4H-SiC, Pb substituting for C, 4H polytype, hexagonal (h) C site, neutral by r2SCAN + T-matrix (remark: not checked against measurements) => resonant phonon-scattering frequency 3.1 THz